- Bi$_{2}$In$_{2}$Ni$_{3}$ (001) surface (No. 12), 10.2 Å thin film: DFT-r2SCAN surface energy per unit area 0.77 J/m^2
- Ru2Ir (P-3m1), (0001) surface, 6.6 Å film: optB88-vdW (remark: doubtful: it includes the strain energy of another functional's geometry) surface energy per unit area 2.87 J/m^2
- W$_{2}$GeSi (11-20) surface (No. 187), 9.4 Å thin film: DFT-PBEsol surface energy per unit area 2.38 J/m^2
- HgCd$_{5}$S$_{6}$ (010) surface (No. 8), 6.3 Å thin film: DFT (LDA) (remark: doubtful: it includes the strain energy of another functional's geometry) surface energy per unit area 0.61 J/m^2
- B2 TiZn (Pm-3m), (110) surface, 8.8 Å film: SevenNet-l3i5 (machine-learned potential) surface energy per unit area 1.32 J/m^2
- ThCr2Si2-type Ir$_{2}$LaSi$_{2}$ (100) surface, 8.3 Å thin film: vdW-DF-cx (remark: doubtful: it includes the strain energy of another functional's geometry) surface energy per unit area 2.15 J/m^2
- KNaCl$_{2}$ (11-20) surface (No. 166), 6.4 Å thin film: DFT (LDA) (remark: doubtful: it includes the strain energy of another functional's geometry) surface energy per unit area 0.36 J/m^2
- Ag$_{2}$Na$_{3}$Cl$_{5}$ (010) surface (No. 71), 5.5 Å thin film: DFT-r2SCAN surface energy per unit area 0.20 J/m^2